{"compound": "substrate-free ZrO2 film 6 cation layers thick, cut parallel to the (110) plane of the tetragonal P42/nmc crystal", "system": "indexing cell 3.6 Å × 3.6 Å × 5.2 Å, H2O uptake of 4 per 26 Å² per side", "method": "r²SCAN+rVV10", "remark": "not checked against measurements; some molecules are loosely bound and turn easily; sensitive to the arrangement of H; the k-mesh can miss a band edge", "two-surface average ionization energy (IE) [eV]": 6.55, "E_vac − E_CBM averaged over both faces [eV]": 1.94, "calculated electronic band gap (counting any surface states) [eV]": 4.6}
{"compound": "a free-standing (010) film of 6 cation layers cut from antipolar orthorhombic (Pbca) Hf0.5Zr0.5O2", "system": "indexed on a 10.0 × 5.2 × 5.1 Å cell, Hf and Zr in alternate planes, with 5 H2O taken up on each face per 51 Å² cell", "method": "r²SCAN+rVV10", "remark": "the same calculation in HSE06 missed its lab check; some molecules are loosely bound and turn easily; sensitive to the arrangement of H; the k-mesh can miss a band edge", "ionization energy (IE) from the bulk VBM to the higher of the two faces' vacuum levels [eV]": 6.06, "ionisation energy from the bulk band edge (face with the lower vacuum level) [eV]": 5.86}
{"compound": "a free-standing (101) film of 8 cation layers cut from polar orthorhombic (Pca21) HfO2", "system": "polar axis c, with 3 HF taken up on each face per 36 Å² cell", "method": "one-shot HSE06 on r²SCAN+rVV10 orbitals and geometries", "remark": "not checked against measurements; it may have no barrier to the lower form; sensitive to the arrangement of H; only metastable; the k-mesh can miss a band edge", "IE (positive polar face) [eV]": 6.87, "ionization potential (IP) of the negative polar face [eV]": 8.94, "electron affinity of the positive polar surface [eV]": 1.76, "χ (P⁻ surface) [eV]": 3.83, "calculated electronic band gap (counting any surface states) [eV]": 5.1}
{"compound": "a free-standing (112) film of 3 cation layers cut from anatase (I41/amd) TiO2", "system": "bare", "method": "HSE06 on r²SCAN+rVV10 geometries", "remark": "this method missed its lab check; the k-mesh can miss a band edge", "ionization energy from the bulk VBM averaged over both surfaces [eV]": 8.95}